Simulation summary

Task: estimate the rSCAN result for Ge7Si6C3 (R3m) (remark: doubtful: it includes the strain energy of another functional's geometry).
Answer: formation energy 0.42 eV/atom